[PET-OMat-S (machine-learned potential)] Au3CuCl4 (I-42m, #121), on the lattice of Ag3CuCl4 (remark: without LO-TO splitting): highest phonon wavenumber at q = 0 (without LO–TO splitting) = 215 cm⁻¹